DFT results

TiNb2Mo [Fm-3m] by r²SCAN => density of states N(E) averaged over approximately EF ± 0.4 eV 1.362 states/eV per atom